YSiTe₃, neutral yttrium-site vacancy (V_Y) in a sheet, 40-atom supercell, referenced to the pure elements | DFT-PBEsol (remark: doubtful) | defect formation energy: 6.3 eV
In₂AlPAs₂ in P3̄m1, trigonal, neutral phosphorus interstitial (Pᵢ), 24-atom supercell, referenced to the pure elements | AM05 (remark: doubtful: it includes the strain energy of another functional's geometry) | defect formation energy: 0.2 eV
Mg3WRh4 in I4/mmm, neutral Rh vacancy, 32-atom cell, from the pure elements | DFT-r2SCAN | defect formation energy: 2.3 eV
Ba2SrZn2Ga2 in R-3m, neutral Ba vacancy, 28-atom cell, from the pure elements | DFT-r2SCAN | defect formation energy: 2.0 eV